{"compound": "HfZrO4", "space_group": "Pc", "system": "Mg on Hf's site next to Sc on Hf's site, polar orthorhombic phase, Hf and Zr in alternate (001) planes, charge -1, atom: Mg with 7 O at 1.98 to 2.39 Å, part of the defect", "method": "r²SCAN", "Bader charge of Mg (ground state) [e]": 1.70}
{"compound": "orthorhombic rhodium monosilicide (RhSi)", "space_group": "Pnma", "system": "Mg diffusion via vacancies, substitutional on the Si site, paired with a Si vacancy, b < a < c setting", "method": "r²SCAN", "Bader charge of Mg (at the transition state) [e]": 1.57, "magnetic moment of Mg (at the transition state) [μB]": 0, "relaxation volume (at the transition state) [Å³]": 2.5, "shortest Mg-Rh distance (at the transition state) [Å]": 2.44, "shortest Mg-Si distance (at the transition state) [Å]": 2.46}
{"compound": "orthorhombic titanium monosilicide (TiSi)", "space_group": "Pnma", "system": "Mg interstitial migration, setting with b shortest and a longest", "method": "r²SCAN", "Bader charge of Mg (at the transition state) [e]": 1.42, "magnetic moment of Mg (at the transition state) [μB]": 0, "relaxation volume (at the transition state) [Å³]": 24.0, "shortest Mg-Ti distance (at the transition state) [Å]": 2.20, "shortest Mg-Si distance (at the transition state) [Å]": 2.28}
{"compound": "Ta2C", "space_group": "P-3m1", "system": "Mg migration by the interstitial mechanism", "method": "r²SCAN", "Bader charge of Mg (at the transition state) [e]": 1.34, "magnetic moment of Mg (at the transition state) [μB]": 0, "relaxation volume (at the transition state) [Å³]": 19.0, "shortest Mg-Ta distance (at the transition state) [Å]": 2.22, "shortest Mg-C distance (at the transition state) [Å]": 2.23}
{"compound": "added Mg atom in a-Ta₃₉Al₁₄N₄₇", "system": "relaxed from the largest voids, site-averaged", "method": "r²SCAN", "remark": "a learned potential made the glass", "Bader charge of Mg (at rest) [e]": 1.69, "Bader volume of Mg (at rest) [Å³]": 5.0, "magnetic moment of Mg (at rest) [μB]": 0, "distance from Mg to its nearest atom (at rest) [Å]": 2.05}
{"compound": "ZrSi2", "space_group": "Cmcm", "system": "Mg migration by the interstitial mechanism, axes c < a < b", "method": "r²SCAN", "Bader charge of Mg (at the transition state) [e]": 1.52, "magnetic moment of Mg (at the transition state) [μB]": 0, "relaxation volume (at the transition state) [Å³]": 23.7, "shortest Mg-Si distance (at the transition state) [Å]": 2.35, "shortest Mg-Zr distance (at the transition state) [Å]": 2.80}
{"compound": "magnesia (MgO)", "system": "Li at the Mg position adjacent to Ga at the Mg position (LiMg–GaMg), q = 0", "method": "r²SCAN", "Bader charge of Mg (one atom 4.4 Å from the defect's centre) [e]": 1.67}
{"compound": "ZrN", "space_group": "Fm-3m", "system": "Mg migration by the vacancy mechanism, on Zr's site, paired with a vacancy of Zr", "method": "r²SCAN", "Bader charge of Mg (in the lowest state) [e]": 1.72, "magnetic moment of Mg (in the lowest state) [μB]": 0, "relaxation volume (in the lowest state) [Å³]": -6.0, "shortest Mg-N distance (in the lowest state) [Å]": 2.18}